Computed values

## amorphous Al2O3 with 7.2 OH per nm², F atom (bonded to Cl; one of 2 alike) of intact adsorbed ClF3, coverage 0.90 per nm²
PBEsol ΔSCF on r²SCAN+rVV10 geometries results
remark: its lab check passed, but had no case like this; one small patch, and a learned potential made the glass; the surface is metastable, as it has a lower form; at best metastable, as a reacted form is lower; less sure, as electrons probably drifted into a level that the hole pulls down
F 1s BE (vs. E_vac of the adsorbate-free surface, one-point calibration to experiment): 690.66 eV

## fluorinated monoclinic HfO2(-111) with a surface F density of 18.3 × 10¹⁴ cm⁻², surface F atom (bonded to Hf, and to Hf of the adsorbate; 0.5 Å below the adsorbate-free surface's top heavy atom; one of 3 alike) beside reacted HfI4 (split into HfI3 (on F) and I (on Hf)), at a coverage of 0.76/nm²
HSE06 ΔSCF on r²SCAN+rVV10 geometries results
remark: its lab check passed, but had no case like this; the surface is metastable, as it has a lower form; other products may be lower
F 1s BE (vs. E_vac of the adsorbate-free surface, one-point calibration to experiment): 691.94 eV